Calculated properties

Compound  Case  Functional  Remark  Result
amorphous HfO2 with 6.7×10¹⁴ OH/cm²  reaction O-[C4H12NSi]* + Hf(NO3)4 → O-Hf(NO3)3* + [C4H12NSi]NO3 at a full inhibitor layer of bis(dimethylamino)dimethylsilane (bound by SiMe2(NMe2)2 + H* → SiC4H12N* + C2H7N; 1.7 per nm²), at a gas pressure of 10 Pa, in a 1.19 nm² simulation cell  transition-state theory on rev-vdW-DF2//r²SCAN+rVV10  not checked against measurements; an unconfirmed saddle; one patch of a glass that a learned potential made; with estimated vibrations  log10 of the rate constant of the reaction from the adsorbed state in s⁻¹ (250 °C) -8.2
amorphous SiO2 with 4.1×10¹⁴ OH/cm²  reaction O-H* + Ru(EtCp)2 → O-Ru(EtCp)* + EtCpH (Ru(EtCp)2 = bis(ethylcyclopentadienyl)ruthenium) at a full inhibitor layer of phenylphosphonic acid (bound by PhPO3H2 + OH* → PC6H6O3* + H2O; 3.4 per nm²), at a gas pressure of 10 Pa, in a 1.45 nm² simulation cell  transition-state theory on optB88-vdW//r²SCAN+rVV10  not checked against measurements; a structure isn't fully relaxed; from a constrained structure, not a true saddle; one patch of a glass that a learned potential made; the slab has a lower form; with estimated vibrations  log10 of the rate constant of the reaction from the adsorbed state in s⁻¹ (250 °C) -86.0
clean Cu(111) surface  reaction [C4H9S]* + TiBr4 → Br* + [C4H9S]TiBr3 at a full inhibitor layer of butanethiol (bound by BuSH → C4H9S* + ½ H2; 6.1 per nm²), at a gas pressure of 10 Pa, in a 1.48 nm² simulation cell  transition-state theory on rev-vdW-DF2//r²SCAN+rVV10  not checked against measurements; an inhibitor lifts off the surface, over an unknown barrier; from a constrained structure, not a true saddle; includes a rearrangement of the surface; the top may be a constrained point on the way into the layer; with estimated vibrations  log10 of the rate constant of the reaction from the adsorbed state in s⁻¹ (400 °C) -11.9
bare TiN(100) slab  reaction [C2H5S]* + Ru(EtCp)2 → EtCp* + [C2H5S]Ru(EtCp) (Ru(EtCp)2 = bis(ethylcyclopentadienyl)ruthenium) at a full inhibitor layer of diethyl disulfide (bound by Et2S2 → 2 C2H5S*; 2.8 per nm²), at a gas pressure of 10 Pa, in a 1.78 nm² simulation cell  transition-state theory on rev-vdW-DF2//r²SCAN+rVV10  not checked against measurements; from a constrained structure, not a true saddle; its electronic state is in doubt; with estimated vibrations  log10 of the rate constant of the reaction from the adsorbed state in s⁻¹ (250 °C) -36.8
bare W(110)  reaction [C6H6N]* + HfCp2Cl2 → Cl* + [C6H6N]Hf(C5H5)2Cl* (HfCp2Cl2 = dichlorobis(cyclopentadienyl)hafnium) at a full inhibitor layer of aniline (bound by aniline → C6H6N* + ½ H2; 2.7 per nm²), less one molecule per cell,, 1.48 nm² cell, gas at 10 Pa  transition-state theory on rev-vdW-DF2//r²SCAN+rVV10  not checked against measurements; from a constrained structure, not a true saddle; with estimated vibrations  log10 of the rate constant of the reaction from the adsorbed state in s⁻¹ (250 °C) -3.0
clean Ru(0001) surface  reaction [C6H5S]* + Ru(EtCp)2 → EtCp* + [C6H5S]Ru(EtCp)* (Ru(EtCp)2 = bis(ethylcyclopentadienyl)ruthenium) at a full inhibitor layer of benzenethiol (bound by PhSH → C6H5S* + ½ H2; 1.9 per nm²), at a gas pressure of 10 Pa, in a 1.57 nm² simulation cell  transition-state theory on optB88-vdW//r²SCAN+rVV10  not checked against measurements; from a constrained structure, not a true saddle; with estimated vibrations  log10 of the rate constant of the reaction from the adsorbed state in s⁻¹ (250 °C) -20.7